Simulation summary

With harmonic transition-state theory on r2SCAN+rVV10//rev-vdW-DF2, we obtain for the reaction Al(CH3CH(CH3)O)(C2H5)2* → Al(CH3CH(CH3)O)(C2H5)* + C2H5* on Al-terminated γ-TiAl(110) (remark: the same calculation in rev-vdW-DF2 missed its lab check on barriers; the slab's lower magnetic state isn't used) a log10 of the forward rate constant in s⁻¹ (200 °C) of 12.0, a log10 of the forward rate constant in s⁻¹ (300 °C) of 12.2, a log10 of the forward rate constant in s⁻¹ (400 °C) of 12.2, a log10 of the backward rate constant in s⁻¹ (300 °C, per site at unit coverages) of 11.4 and a log10 of the reaction probability per collision from the gas (300 °C) of 0.0.